Computed values

DFT-HSE06 gives tetragonal B2AsP in P-4m2, tetragonal (superlattice with 3/3 periodicity) a calculated density of 4.225 g/cc, an avg. NN distance rNN of 2.004 Å, an a-axis length of 3.283 Å, a lattice constant c of 13.95 Å, an average bond length from P to its 4 closest atoms of 1.983 Å and an average bond length from As to its 4 closest atoms of 2.041 Å.
DFT-r2SCAN predicts that hexagonal La2NiCuAs2 in P-6m2, hexagonal has a calculated density of 7.215 g/cc, an avg. NN distance rNN of 2.643 Å, an a-axis length of 4.150 Å, a lattice constant c of 8.487 Å and an average bond length from La to its 12 closest atoms of 3.201 Å.
DFT-PBEsol gives LaCd3 in Fm-3m a calculated density of 8.220 g/cc, an avg. NN distance rNN of 3.149 Å, an a-axis length of 7.273 Å and an average bond length from La to its 8 closest atoms of 3.149 Å.
DFT-r2SCAN predicts that rhombohedral Zn2Ga2O5 in R3m, rhombohedral has a calculated density of 5.894 g/cc, an avg. NN distance rNN of 1.949 Å, an a-axis length of 3.186 Å, a lattice constant c of 33.68 Å and an average bond length from Zn to its 4 closest atoms of 1.965 Å.
DFT-r2SCAN predicts that ScInTeSe in Pm (2 + 2 superlattice) has a calculated density of 4.912 g/cc, an avg. NN distance rNN of 2.820 Å, an a-axis length of 9.389 Å, a lattice constant b of 4.070 Å, a lattice constant c of 13.32 Å and a lattice parameter β (conventional cell) of 103.4 degrees.
DFT-PBEsol predicts that La2CoNi in P-3m1 (3 + 3 superlattice) has a calculated density of 7.600 g/cc, an avg. NN distance rNN of 2.630 Å, an a-axis length of 4.552 Å, a lattice constant c of 14.44 Å, an average bond length from Co to its 2 closest atoms of 2.383 Å and an average bond length from Ni to its 2 closest atoms of 2.431 Å.
DFT-r2SCAN gives monoclinic Y4CdAuZn2 in P2/m, monoclinic (superlattice with 2/2 periodicity) a calculated density of 7.010 g/cc, an avg. NN distance rNN of 3.068 Å, an a-axis length of 10.20 Å, a lattice constant b of 3.621 Å, a lattice constant c of 10.21 Å and a lattice parameter β (conventional cell) of 90.36 degrees.
DFT-PBEsol predicts that tetragonal LaSmMn2Ga2 in P4mm, tetragonal (superlattice with 1/1 periodicity) has a calculated density of 7.215 g/cc, an avg. NN distance rNN of 2.702 Å, an a-axis length of 4.210 Å, a lattice constant c of 6.993 Å, an average bond length from Sm to its 9 closest atoms of 3.157 Å and an average bond length from La to its 9 closest atoms of 3.152 Å.
DFT-r2SCAN gives cubic dipalladium silicide (Pd2Si) in Fm-3m, cubic a calculated density of 8.682 g/cc, an avg. NN distance rNN of 2.464 Å, an a-axis length of 5.691 Å and an average bond length from Pd to its 10 closest atoms of 2.693 Å. In the lab, Pd2Si (P-62m) shows a density of 9.59 g/cm³.
DFT-r2SCAN predicts that TaNbPd6 in Pmm2 (1 + 1 superlattice) has a calculated density of 12.37 g/cc, an avg. NN distance rNN of 2.748 Å, an a-axis length of 4.572 Å, a lattice constant b of 5.502 Å, a lattice constant c of 4.868 Å and an average bond length from Nb to its 12 closest atoms of 2.786 Å.
DFT-r2SCAN predicts that HfZrNi2Cu2Al2 in P3m1 (1 + 1 superlattice) has a calculated density of 8.001 g/cc, an avg. NN distance rNN of 2.507 Å, an a-axis length of 4.128 Å, a lattice constant c of 7.991 Å, an average bond length from Zr to its 14 closest atoms of 2.894 Å and an average bond length from Hf to its 14 closest atoms of 2.872 Å.
DFT-PBEsol predicts that orthorhombic TaFe2Ni2Zn in Imm2, orthorhombic (superlattice with 1/1 periodicity) has a calculated density of 10.96 g/cc, an avg. NN distance rNN of 2.436 Å, an a-axis length of 4.610 Å, a lattice constant b of 4.678 Å, a lattice constant c of 6.681 Å and an average bond length from Fe to its 6 closest atoms of 2.330 Å.